We ran PBE+D3(BJ) on a sheet of CuBr2 (C2/m) (2 layers) and found that its ⟨dNN⟩ is 2.415 Å, its z_max − z_min of the atomic positions is 8.845 Å and its mean layer spacing is 5.882 Å. We ran DFT (PBE) on the (110) surface plane of cesium silver gallium fluoride Cs2AgGaF6 (Fm-3m) (9.5 Å film) and found that its ⟨dNN⟩ is 2.213 Å, its film thickness (nucleus to nucleus) is 8.818 Å and its minimum distance between any two atoms is 1.861 Å. We ran DFT (PBE) on the (111) surface of L12 ZrIr3 (Pm-3m) (6.9 Å film) and found that its ⟨dNN⟩ is 2.751 Å, its film thickness (nucleus to nucleus) is 4.572 Å and its minimum distance between any two atoms is 2.737 Å. When a (111)-oriented slab of intermetallic PtIn2 (about 15 Å thick, with Al for the outermost In) is calculated with DFT (PBEsol), the ⟨dNN⟩ is 2.705 Å, the z_max − z_min of the atomic positions is 11.74 Å and the distance from a substituent to the closest unsubstituted atom of the slab is 2.632 Å.